ZnCdW2O8 (zinc cadmium tungsten oxide) (P2) (-1.6% uniaxial strain along [100]) was studied in SevenNet-l3i5 (machine-learned potential), where its energy relative to the unstrained cell equals 1.147 meV/atom and its uniaxial stress, positive in tension equals -1.825 GPa.
Ba2TiSnO6 (barium titanium tin oxide) (Pmm2) (+0.5% biaxial strain in the (010) plane) was studied in DFT-PBE, where its energy relative to the unstrained cell equals 0.410 meV/atom and its mean in-plane stress, positive in tension equals 1.119 GPa.